## Hf3Mn2Pd in P4/mmm
BEEF-vdW results
remark: doubtful: it includes the strain energy of another functional's geometry
ΔEf: -0.4 eV/atom